Within DFT (r2SCAN), tetragonal Rb5AgO2Te (P4/mmm, No. 123) is found to have an a-axis lattice constant of 5.657 angstrom and a unit cell dimension c of 9.599 angstrom.

Within DFT (PBEsol), neutral interstitial H (H_i) in trigonal YSc2S3 (P-3m1, No. 164) (24-atom cell) is found to have a density of electronic states g(E) within roughly 0.4 eV on either side of the Fermi level of 0.458 states/eV per atom.

monoclinic Sb2Se3 (P21/c, No. 14) was studied in TM, where its electron effective mass m* equals 0.28 m0. Measurements on Sb2Se3 (Pnma) find an electron mass of 2.2 m_e.

Within hybrid DFT (HSE06), monoclinic LaNiO3 (C2/c, No. 15) (remark: doubtful) is found to have a maximum spin magnetic moment on a single atom of 1.180 μB.

Within WC, a (001)-oriented surface of monoclinic Ca4PtAu (C2/c, No. 15) (5.5 Å film) (remark: doubtful: it includes the strain energy of another functional's geometry) is found to have a specific surface energy of 0.85 J m-2.

Within EAM (force field), tetragonal Ti2Ni5Pd (I4/mmm, No. 139) is found to have a VRH shear modulus G of 42.03 GPa, a Young's modulus (Voigt–Reuss–Hill average) of 113.4 GPa, a maximum phonon frequency at Γ (simulation cell) of 327.5 cm^-1, a TiPd3–TiNi3 mixing energy (Pm-3m endmembers as reference) of 33.19 meV per atom, a Voigt-Reuss-Hill Poisson ratio ν_VRH of 0.349 and a speed of sound (longitudinal, polycrystalline) of 4.797 km s⁻¹.

Within DFT (r2SCAN), a (11-20)-oriented surface of trigonal BaTlAs (P3m1, No. 156) (9.2 Å film) is found to have a specific surface energy of 0.45 J m-2.

The (110) surface of Pd3ZnIn2 (P4/mmm) (11.2 Å film) was studied in WC (remark: doubtful), where its density of electronic states g(E) within roughly 0.2 eV on either side of the Fermi level equals 0.395 states/eV per atom.

Within DFT (r2SCAN), the (110) surface of RhNiZn2 (Fm-3m) (6.2 Å film) is found to have a density of electronic states g(E) within roughly 0.2 eV on either side of the Fermi level of 0.578 states/eV per atom.

Within SevenNet-0 (machine-learned potential), cubic HfNbMn2 (Fm-3m, No. 225) is found to have a lowest q = 0 optical phonon frequency ν_opt (minus sign if imaginary) of 142.2 cm^-1.

The (11-20) surface of BeZn2SeTe2 (P3m1) (4.1 Å film) was studied in PET-OMAD-S (machine-learned potential), where its specific surface energy equals 0.30 J m-2.

Within mBEEF, tetragonal Mg2RhAu (P4/mmm, No. 123) is found to have a density of electronic states g(E) within roughly 0.4 eV on either side of the Fermi level of 0.266 states/eV per atom.

A neutral missing Ga atom (v_Ga) (site 4 of 6) in monoclinic ordered GaAs0.25Sb0.75 (Cm, No. 8) (32-atom cell, from the pure elements) was studied in DFT (PBEsol), where its E_form equals 2.05 eV.

Nb on the Fe site (Nb_Fe) in L21 Co2FeSi (1 in 8) was studied in MVS, where its density of electronic states g(E) within roughly 0.4 eV on either side of the Fermi level equals 0.313 states/eV per atom, its total spin moment per cell equals 44.92 μB and its maximum spin magnetic moment on a single atom equals 3.120 μB.

Within hybrid DFT (HSE06), Ca2AlTaO6 (P21/c) is found to have an a-axis lattice constant of 5.360 angstrom, a cell parameter along the b axis of 5.422 angstrom, a unit cell dimension c of 9.297 angstrom, a density ρ of 5.769 g/cm³, a ⟨d_NN⟩ of 2.008 angstrom and a lattice angle β of the conventional cell of 125.1 degrees.

TaHf2S4Se2 (Cm) was studied in HSE06+D3(BJ), where its E_form equals -1.37 eV/atom.

Neutral interstitial Y (Y_i) in rocksalt YSe (Fm-3m, No. 225) (32-atom cell) was studied in DFT (PBEsol), where its density of electronic states g(E) within roughly 0.4 eV on either side of the Fermi level equals 0.501 states/eV per atom.

orthorhombic YSc4Hf (Amm2, No. 38) was studied in DFT (r2SCAN), where its a-axis lattice constant equals 5.218 angstrom, its cell parameter along the b axis equals 3.328 angstrom and its unit cell dimension c equals 17.64 angstrom.

Within DFT (r2SCAN), cubic Cu4InSb (F-43m, No. 216) is found to have a calculated energy gap of 0.00 eV.

Within r2SCAN+SOC, a neutral Ni vacancy (site 1 of 3) in MoNi7 (P-6m2) (24-atom cell) is found to have a density of electronic states g(E) within roughly 0.4 eV on either side of the Fermi level of 1.324 states/eV per atom.

Within DFT (LDA), Cd on the Tl site (Cd_Tl) in rhombohedral Tl2ZrBr6 (R-3, No. 148) (1 in 8) (remark: doubtful: it includes the strain energy of another functional's geometry) is found to have a substitution energy E_sub of 1.61 eV.

tetragonal Y2IrPd3Ga4 (P-4m2, No. 115) was studied in rMGGAC, where its density of electronic states g(E) within roughly 0.4 eV on either side of the Fermi level equals 0.508 states/eV per atom.

tetragonal NdBi2O4I (P4/mmm, No. 123) was studied in DFT (PBEsol), where its total magnetic moment per atom equals 0.37 μB per atom.

Within DFT (r2SCAN), monoclinic GeSi5 (P2/c, No. 13) is found to have an E_form of 0.00 eV/atom.